First-principles data

Task: estimate the r²SCAN+rVV10 with HSE06 band edges result for ML antimonene in contact with Ir(111) (remark: this method failed a lab check: a barrier's change between two contacts, against spectra).
Answer: barrier height ΦBn 0.982 eV and barrier height ΦBp 0.488 eV